Q: What does r²SCAN give for tetragonal Zn₄Pd₃Ir (space group P4/mmm)?
A: The calculated band gap is 0.00 eV.

Task: estimate the HSEsol+SOC result for rhombohedral Zn₃AgCa₂ (space group R-3m).
Answer: volume 20.3 Å³ per atom

Task: estimate the r²SCAN result for K2MgGeSe4 (space group I-42m).
Answer: volume 27.2 Å³ per atom

Q: What does SevenNet-l3i5 (machine-learned potential) give for monoclinic YAcRb₂Se₄ (space group P2/m)?
A: The lowest optical phonon at the zone centre (negative if imaginary) is 46.83 cm⁻¹.

Q: What does r²SCAN give for trigonal ordered Ba₀.₅Sr₀.₅CaOS (space group P3m1)?
A: The density is 3.380 g/cm³, the mean distance to the nearest neighbour is 2.393 Å, the lattice constant a is 4.186 Å, the lattice constant c is 12.99 Å and the mean distance from the Ca site to its first shell of neighbours is 2.138 Å.

Q: What does GGA-PBEsol give for monoclinic AgCuGeS₂Te (space group Cm) (+3% biaxial strain in the (010) plane, other dimensions held) (remark: without LO-TO splitting)?
A: The highest zone-center phonon is 336 cm⁻¹.

Task: estimate the r²SCAN result for rhombohedral RhRbF₆ (space group R-3m).
Answer: lowest optical phonon at the zone centre (negative if imaginary) -231.0 cm⁻¹

Q: What does evGW0@PBEsol give for orthorhombic BiAuKCs (space group Ama2)?
A: The calculated band gap is 1.55 eV.

Task: estimate the PBEsol+U result for tetragonal Cr₂Sr₂OS₂F₂ (space group I4/mmm) (at 12 GPa).
Answer: density of states within about 0.2 eV of the Fermi level 0.136 states/eV per atom, spin polarisation near the Fermi level 100 % and largest spin moment on one atom 3.771 μB

Task: estimate the HSE result for triclinic GaAlBeTe₃Se (space group P1).
Answer: calculated band gap 1.76 eV

Q: What does r²SCAN+D3(BJ) give for tetragonal Ag₂Lu₂Sr₃O₅Se₂ (space group I4/mmm)?
A: The volume is 18.0 Å³ per atom.

Q: What does GGA-PBEsol give for rhombohedral Cd₇S₅Se₂ (space group R3m) (remark: doubtful)?
A: The lattice thermal conductivity along the c axis at 300 K is 6.275 W/(m K).

Q: What does GGA-PBEsol give for hexagonal AgCu₃Ti₂ (space group P-6m2)?
A: The density of states within about 0.4 eV of the Fermi level is 0.707 states/eV per atom, the shear modulus (Hill average) is 57.95 GPa, the Young's modulus (Hill average) is 153.7 GPa, the highest zone-centre vibration of the computed cell is 254.9 cm⁻¹, the energy of mixing from TiCu2 and TiAg2 in the P6/mmm structure is 33.92 meV/atom and the Poisson's ratio (Hill average) is 0.326.

Task: estimate the r²SCAN result for rhombohedral ScBiSbInO₆ (space group R3).
Answer: bulk modulus 48 GPa

Q: What does GGA-PBEsol give for tetragonal ordered Mg₀.₅Zn₀.₅GeAs₂ (space group I-4)?
A: The hole mass (harmonic mean over directions) is 0.070 m_e, the shear modulus (Hill average) is 30.72 GPa, the Young's modulus (Hill average) is 79.10 GPa, the elastic constant C11 is 90.72 GPa and the elastic constant C12 is 47.50 GPa.

Task: estimate the PBEsol+DMFT result for tetragonal ordered Zr₂.₅Ti₀.₅Sn (space group I4/mmm).
Answer: largest lasting moment of a d shell in the paramagnet 0.468 μB, largest instantaneous moment of a d shell 1.695 μB and mass enhancement of the quasiparticles 1.101